First-principles data

α-AlF₃(01-12), 5c site, reaction Al* + 3 F* + 2 NH3(g) → Al vacancy + AlF3(NH3)2(g) at a top Al atom (originally bonded to 5 F), cell area 1.92 nm² by r2SCAN+rVV10 (remark: not checked against measurements) -> ΔE_rxn per atom removed (overall reaction) 2.85 eV
fluorinated β-Ga2O3(010), with 11.6 F per nm², reaction Ga* + 3 F* + 2 CH4(g) → Ga vacancy + GaF(CH3)2(g) + 2 HF(g) at a top Ga atom (originally bonded to 3 F and 2 O), 1.37 nm² cell by RPBE//r2SCAN+rVV10 (remark: r2SCAN+rVV10 missed its lab check on which materials etch; the surface is metastable, as it has a lower form) -> ΔE_rxn per atom removed (overall reaction) 3.72 eV
LaF₃(s) (space group P-3c1), etch reaction LaF3(s) + 2 THF(g) → LaF3(THF)2(g) by r2SCAN+rVV10 -> ΔE_rxn per atom removed (overall reaction) 2.67 eV
bulk HfF4 (space group C2/c), etch reaction HfF4(s) + 2 HI(g) → HfF2I2(g) + 2 HF(g) by HSE06-D3(BJ)//r2SCAN+rVV10 (remark: only r2SCAN+rVV10 has a lab check's verdict) -> ΔE_rxn per atom removed (overall reaction) 2.83 eV